Simulation summary

formula	space group	method	energy of formation [eV/atom]
KZnPO4	P21	r2SCAN	-2.32
Ba4Zr3TiO12	P4/mmm	r2SCAN+rVV10	-3.61
ErMn2Ge2	I4/mmm	vdW-DF-cx	-0.52
Y3Co2Si7	Cmmm	r2SCAN	-0.63